{"formula": "F⁻ formation from gaseous CrF2 by electron-induced ion-pair dissociation, leaving CrF⁺", "xc": "B2GP-PLYP-D3(BJ)//ωB97X-D3(BJ)", "remark": "not checked against measurements", "thermochemical threshold at 0 K [eV]": 9.76}
{"formula": "process SF(g) + e⁻ → S(g) + F⁺(g) + 2e⁻", "xc": "B2GP-PLYP-D3(BJ)//ωB97X-D3(BJ)", "remark": "not checked against measurements", "thermochemical threshold at 0 K [eV]": 20.90}
{"formula": "dissociative electron capture by gaseous CBr3I to give CBr2I + Br⁻", "xc": "ωB97M-V//ωB97X-D3(BJ)", "remark": "not checked against measurements", "thermochemical threshold at 0 K [eV]": -1.03}
{"formula": "the gas-phase dissociative electron attachment e⁻ + CH2FCHF2 → CH2FCF2⁻ (as loosely held pieces) + H", "case": "parent molecule: 1,1,2-trifluoroethane", "xc": "PBE0-D3(BJ)//ωB97X-D3(BJ)", "remark": "not checked against measurements", "thermochemical threshold at 0 K [eV]": 2.07}
{"formula": "gas-phase dissociative electron attachment e⁻ + Ti(NCO)(OMe)3 → Ti(NCO)(OMe)2⁻ + OCH3", "xc": "ωB97M-V//ωB97X-D3(BJ)", "remark": "not checked against measurements; a ground state's spin is unsure", "thermochemical threshold at 0 K [eV]": 3.13}
{"formula": "Si(NH2)2⁺ + NH2 + 2e⁻ channel in electron ionization of gas-phase Si(NH2)3", "xc": "ωB97M-V//ωB97X-D3(BJ)", "remark": "not checked against measurements", "thermochemical threshold at 0 K [eV]": 10.55}
{"formula": "gas-phase dissociative electron attachment e⁻ + InMe2Cl → InMeCl + CH3⁻", "xc": "CCSD(T)//ωB97X-D3(BJ)", "remark": "not checked against measurements", "thermochemical threshold at 0 K [eV]": 2.62}
{"formula": "dissociative electron ionisation of an isolated MoSCl3 molecule into MoSCl2⁺, atomic chlorine and 2 outgoing electrons", "xc": "PBE0-D3(BJ)//ωB97X-D3(BJ)", "remark": "not checked against measurements", "thermochemical threshold at 0 K [eV]": 12.13}
{"formula": "gas-phase dissociative ionization e⁻ + TiCl3(NHtBu) → TiCl3⁺ + NHtBu + 2 e⁻", "xc": "B2GP-PLYP-D3(BJ)//ωB97X-D3(BJ)", "remark": "not checked against measurements", "thermochemical threshold at 0 K [eV]": 12.37}
{"formula": "gas-phase ion-pair formation e⁻ + Ru(CO)3(thf) → Ru(CO)3⁻ + THF⁺ + e⁻", "case": "thf: tetrahydrofuran", "xc": "ωB97M-V//ωB97X-D3(BJ)", "remark": "not checked against measurements", "thermochemical threshold at 0 K [eV]": 8.86}
{"formula": "the gas-phase dissociative electron attachment e⁻ + SOF4 → SF4 + O⁻", "xc": "B2GP-PLYP-D3(BJ)//ωB97X-D3(BJ)", "remark": "not checked against measurements", "thermochemical threshold at 0 K [eV]": 2.19}
{"formula": "the gas-phase dissociative ionization e⁻ + YI2 → YI⁺ + I + 2 e⁻", "xc": "r2SCAN-D4//ωB97X-D3(BJ)", "remark": "not checked against measurements; includes a large, rough spin-orbit shift", "thermochemical threshold at 0 K [eV]": 9.99}
{"formula": "dissociative electron ionisation of an isolated InBr2 molecule into InBr⁺, atomic bromine and 2 outgoing electrons", "xc": "r2SCAN-D4//ωB97X-D3(BJ)", "remark": "not checked against measurements", "thermochemical threshold at 0 K [eV]": 10.82}
{"formula": "MoCl5⁺ + NH2 + 2e⁻ channel in electron ionization of gas-phase MoCl5(NH2)", "xc": "B2GP-PLYP-D3(BJ)//ωB97X-D3(BJ)", "remark": "not checked against measurements", "thermochemical threshold at 0 K [eV]": 10.62}
{"formula": "the gas-phase dissociative ionization e⁻ + TaMeCl → TaMe + Cl⁺ + 2 e⁻", "xc": "r2SCAN-D4//ωB97X-D3(BJ)", "remark": "not checked against measurements; a ground state's spin is unsure", "thermochemical threshold at 0 K [eV]": 18.17}
{"formula": "dissociative electron capture by gaseous GaH2Cl to give GaHCl + H⁻", "xc": "CCSD(T)//ωB97X-D3(BJ)", "remark": "not checked against measurements", "thermochemical threshold at 0 K [eV]": 2.63}
{"formula": "the gas-phase dissociative electron attachment e⁻ + InCl2(NH2) → InCl2⁻ + NH2", "xc": "r2SCAN-D4//ωB97X-D3(BJ)", "remark": "not checked against measurements", "thermochemical threshold at 0 K [eV]": -0.51}
{"formula": "gas-phase dissociative ionization e⁻ + RhCp(C2Me2)(CO) → Rh(C2Me2)(CO) + Cp⁺ + 2 e⁻", "case": "C2Me2: 2-butyne", "xc": "PBE0-D3(BJ)//ωB97X-D3(BJ)", "remark": "not checked against measurements", "thermochemical threshold at 0 K [eV]": 11.57}
{"formula": "gas-phase dissociative ionization e⁻ + WMe3 → WMe2 + CH3⁺ + 2 e⁻", "xc": "B2GP-PLYP-D3(BJ)//ωB97X-D3(BJ)", "remark": "not checked against measurements", "thermochemical threshold at 0 K [eV]": 12.78}
{"formula": "gas-phase dissociative ionization e⁻ + SiH3(OtBu) → SiH3 + OtBu⁺ (rearranged) + 2 e⁻", "xc": "B2GP-PLYP-D3(BJ)//ωB97X-D3(BJ)", "remark": "not checked against measurements", "thermochemical threshold at 0 K [eV]": 10.58}
{"formula": "gas-phase dissociative ionization e⁻ + IrCp(C2H4)(CO) → IrCp(C2H4) + CO⁺ + 2 e⁻", "xc": "r2SCAN-D4//ωB97X-D3(BJ)", "remark": "not checked against measurements", "thermochemical threshold at 0 K [eV]": 16.78}
{"formula": "gas-phase dissociative ionization e⁻ + Al(hfac) → Al⁺ + hfac + 2 e⁻", "case": "hfac: hexafluoroacetylacetonato", "xc": "ωB97M-V//ωB97X-D3(BJ)", "remark": "not checked against measurements", "thermochemical threshold at 0 K [eV]": 11.00}
{"formula": "gas-phase ion-pair formation e⁻ + Mo(iPrCp)2H → Mo(iPrCp)2⁺ + H⁻ + e⁻", "xc": "B2GP-PLYP-D3(BJ)//ωB97X-D3(BJ)", "remark": "not checked against measurements", "thermochemical threshold at 0 K [eV]": 7.86}
{"formula": "gas-phase ion-pair process e⁻ + Hf(SH)4 → Hf(SH)3⁺ + SH⁻ + e⁻", "xc": "B2GP-PLYP-D3(BJ)//ωB97X-D3(BJ)", "remark": "not checked against measurements", "thermochemical threshold at 0 K [eV]": 8.93}